Computed values

optB88-vdW//rev-vdW-DF2 gives Ti(CH$_2$)(CH$_3$) on N/Ti-terminated TiN(100) (remark: the same calculation in rev-vdW-DF2 missed its lab check) a formation energy relative to Ti(s), CH$_4$(g) and H$_2$(g) of 1.65 eV.

r²SCAN+rVV10//rev-vdW-DF2 gives BH$_2$_ads on ruthenium (0001) (remark: the same calculation in rev-vdW-DF2 missed its lab check) a formation energy ΔE$_f$ with respect to gaseous BH$_3$ and H$_2$ of -2.56 eV.

rev-vdW-DF2 predicts that MoCp adsorbed on Mo(110) precovered with 10.7 O per nm² (periodic surface cell of 1.12 square nanometres) (remark: this method missed its lab check on clean surfaces; the layer has a lower arrangement that the search missed) has a formation energy relative to Mo(s), CH$_4$(g) and H$_2$(g) of 4.83 eV.

r²SCAN+rVV10//rev-vdW-DF2 predicts that IrO(MeCp) adsorbed on Ir(111) (remark: the same calculation in rev-vdW-DF2 missed its lab check) has a ΔE$_{form}$ (ref. Ir(s), CH$_4$(g), H$_2$O(g), H$_2$(g)) of 6.54 eV.

r²SCAN+rVV10//rev-vdW-DF2 gives Co(CH$_2$CCH$_2$)(CO)$_2$_ads on cobalt (0001) (remark: the same calculation in rev-vdW-DF2 missed its lab check; its magnetic state may differ from rev-vdW-DF2's; some starts fell apart, so it may be short-lived) a ΔE$_{form}$ (ref. Co(s), CH$_4$(g), H$_2$O(g), H$_2$(g)) of 6.78 eV.

rev-vdW-DF2 predicts that Ti(CH3CH(CH2)CH3)CpCl2 adsorbed on Al-terminated Al3Ti(110) (remark: this method missed its lab check) has a ΔE$_{form}$ (ref. Ti(s), CH$_4$(g), HCl(g), H$_2$(g)) of 3.85 eV.

DFT-HSE06 gives oxygen interstitial close to the amorphous Al$_2$O$_3$/amorphous InGaZn$_4$O$_7$ interface (2.5 Å into the amorphous InGaZn4O7 from interface 2, bonded to 3 In at charge 0, bonded to 3 In at charge -2, Fermi level at the VBM of amorphous InGaZn4O7, against O2 molecules) (remark: one site in one model; includes a wider rearrangement of the stack; not converged with the cell's size; not checked against measurements) a formation energy for a defect charge of -2 of 4.61 eV.

HISS predicts that an O vacancy near the SiO$_2$/4H-SiC(11$\bar{2}$0) interface (3.0 Å into the amorphous SiO2 from interface 2, at a site bonded to 2 Si, Fermi level at the VBM of 4H-SiC, against O2 molecules) (remark: one site in one model; not checked against measurements) has a formation energy for a defect charge of +2 of 5.25 eV, a formation energy for a defect charge of +1 of 6.30 eV and a formation energy for a defect charge of 0 of 6.09 eV.

r²SCAN+rVV10//rev-vdW-DF2 gives BN adsorbed on Si-terminated NbSi2(10-12) (remark: the same calculation in rev-vdW-DF2 missed its lab check) a formation energy taking BH$_3$(g), NH$_3$(g) and H$_2$(g) as reference states of -1.39 eV.

PBEsol on r²SCAN geometries predicts that amorphous Pd$_{80}$Si$_{20}$ with one palladium atom removed (average over sites) (remark: not checked against measurements; a learned potential made the glass; sites were chosen for an easy hop of the host's atom) has a ΔE$_f$ relative to bulk palladium of 1.53 eV.

rev-vdW-DF2 gives PO adspecies on the Al termination of RuAl(100) (remark: this method missed its lab check) a formation energy taking H$_2$O(g), PH$_3$(g) and H$_2$(g) as reference states of -1.61 eV.

HISS predicts that interstitial O in amorphous InGaZnO4 of low density (5.24 g/cm³) (at a site where it rests at charge 0 as a peroxide ion, with O bonded to Ga at 1.91 Å, Ga at 1.95 Å, and O bonded to In at 2.17 Å, Fermi level at the conduction band minimum, against ½O2) (remark: a learned potential made the glass; not checked against measurements, and a related check on crystals missed; a single hole may be bound too weakly; one site in one model; a lower form of another sort isn't counted) has an energy of formation for charge state -1 of 0.14 eV.

optB88-vdW//rev-vdW-DF2 gives SiClF2 adsorbed on Si-terminated ZrSi2(021) (axes c < a < b) (remark: the same calculation in rev-vdW-DF2 missed its lab check) an energy of formation from HF(g), SiH$_4$(g), HCl(g) and H$_2$(g) of -4.44 eV.

RPBE//rev-vdW-DF2 gives c-CH(O)CHCH$_2$CH$_2$CHCH/Rh(211) (remark: the same calculation in rev-vdW-DF2 missed its lab check) a formation energy taking H$_2$O(g), CH$_4$(g) and H$_2$(g) as reference states of 7.73 eV.

r²SCAN+rVV10//rev-vdW-DF2 gives CH$_2$CHCC on Al/Rh-terminated RhAl(110) (remark: the same calculation in rev-vdW-DF2 missed its lab check) a formation energy ΔE$_f$ with respect to gaseous CH$_4$ and H$_2$ of 5.98 eV.

r²SCAN+rVV10//rev-vdW-DF2 gives Al(acac)I adsorbed on Al/Sc-terminated Al3Sc(111) (acac: acetylacetonate) (remark: the same calculation in rev-vdW-DF2 missed its lab check; some starts fell apart, so it may be short-lived) a formation energy w.r.t. Al(s) + CH$_4$(g) + H$_2$O(g) + HI(g) + H$_2$(g) of 1.47 eV.

HSE06 (relaxed in HSE06) gives the chlorine-on-oxygen substitutional defect in amorphous indium-gallium-zinc oxide (In:Ga:Zn molar ratio of 2:1:2) (averaged over sites, E$_F$ = CBM, ½Cl$_2$ and ½O$_2$ references) (remark: a learned potential made the glass; not checked against measurements) an energy of formation for charge state +1 of 2.01 eV.

rev-vdW-DF2 gives CH$_3$CHC on Al-terminated γ-TiAl(110) (remark: this method missed its lab check) a formation energy ΔE$_f$ with respect to gaseous CH$_4$ and H$_2$ of 2.54 eV.

r²SCAN+rVV10//rev-vdW-DF2 predicts that SiN adsorption on Ru/Si-terminated CsCl-type RuSi(110) (remark: the same calculation in rev-vdW-DF2 missed its lab check) has a formation energy taking NH$_3$(g), SiH$_4$(g) and H$_2$(g) as reference states of 0.21 eV.

DFT-HSE06 predicts that an O vacancy near the interface of amorphous Al2O3 on amorphous InGaZnO4 (5.1 Å into the amorphous InGaZnO4 from interface 2, at a site bonded to 2 In + 2 Zn, Fermi level at the VBM of amorphous InGaZnO4, against O2 molecules) (remark: one site in one model; not converged with the cell's size; not checked against measurements) has a formation energy for a defect charge of +1 of 1.11 eV and a formation energy for a defect charge of 0 of 3.13 eV.

optB88-vdW//rev-vdW-DF2 predicts that HCO adsorbed on Si/Ti-terminated C54-TiSi2(131) (axes a < b < c) (remark: the same calculation in rev-vdW-DF2 missed its lab check) has a formation energy taking CH$_4$(g), H$_2$O(g) and H$_2$(g) as reference states of 0.33 eV.

DD-PBE0 predicts that O interstitial in amorphous In-Ga-Zn-O (In:Ga:Zn = 1:3:2) (local structure when q = 0: peroxide unit, O–Ga/O–Zn = 1.92/2.12 Å for one O and 1.89/2.00 Å for the other, E$_C$ − E$_F$ = 0, energy referred to ½O$_2$) (remark: a learned potential made the glass; not checked against measurements, and a related check on crystals missed; one site in one model) has an energy of formation for charge state 0 of 0.92 eV and an energy of formation for charge state -2 of -2.22 eV.

optB88-vdW//rev-vdW-DF2 gives SiH$_2$F_ads on tungsten (110) (remark: the same calculation in rev-vdW-DF2 missed its lab check) a formation energy taking HF(g), SiH$_4$(g) and H$_2$(g) as reference states of -3.30 eV.

DFT-r2SCAN predicts that fluorine substituting for oxygen in amorphous Ga$_2$O$_3$ (former O site (4 × Ga, originally 1.86, 1.94, 2.05, 2.08 Å), E$_F$ at CB edge, vs. 1/2 F$_2$ and 1/2 O$_2$) (remark: a learned potential made the glass; not checked against measurements; one site in one model; a lower form of another sort isn't counted) has an energy of formation for charge state +1 of 0.17 eV.